Computed values

Sc6PtP2S3 in C2/m by r2SCAN -> mean Sc Bader volume 10.6 Å³, mean Pt Bader volume 29.6 Å³, mean P Bader volume 26.7 Å³, mean S Bader volume 25.4 Å³
Mg2 Rh1 Si3 in #194 by r2SCAN -> mean Mg Bader volume 5.8 Å³, mean Rh Bader volume 24.3 Å³, mean Si Bader volume 20.1 Å³
RbLaMgSe3 in Cmcm by r²SCAN+rVV10 -> mean Rb Bader volume 29.7 Å³, mean La Bader volume 22.1 Å³, mean Mg Bader volume 6.6 Å³, mean Se Bader volume 44.1 Å³
Ag2Zn8Al3 in P2/m by r2SCAN -> mean Ag Bader volume 18.8 Å³, mean Zn Bader volume 16.2 Å³, mean Al Bader volume 13.3 Å³